Calculated properties

crystal, system, theory, remark, transition level above valence band of amorphous InGaZnO4 (+2/+1) [eV], transition level above valence band of amorphous InGaZnO4 (+1/0) [eV]
an O vacancy with added S near the interface of amorphous SiO2 on amorphous InGaZnO4 (model 2), 1.7 Å into the amorphous SiO2 from interface 1, HISS, one site in one model; a metastable level in HSE06; the same calculation in HSE06 missed its lab check, 2.57, 1.21